Computed values

We ran PET-MAD-S 1.6+D3(BJ) (machine-learned potential) on InB3N4 (Imm2) and found that its frequency of the lowest Γ-point optical mode (negative values denote imaginary frequencies) is -319.2 cm⁻¹.
We ran modified Tersoff (force field) on R8 Si (R-3) (remark: doubtful: it relaxed to a cell whose proportions differ from the given one's by over 8%) and found that its arithmetic mean of the Voigt and Reuss shear moduli is 30.78 GPa, its aggregate Young's modulus Y (VRH) is 83.96 GPa, its E − E(diamond structure) is 220.5 meV per atom, its Poisson's ratio from the Hill-averaged bulk and shear moduli is 0.364, its estimated Vickers hardness (empirical correlation) is 4.648 GPa and its v_L (polycrystal) is 7.409 km s⁻¹. As measured, Si (Fd-3m) has a shear modulus of 66.7 GPa (298 K, Voigt-Reuss-Hill average), a Young's modulus of 179 GPa, a Poisson's ratio of 0.279, a microindentation hardness of 11.27 GPa and a longitudinal speed of sound of 8430 m/s.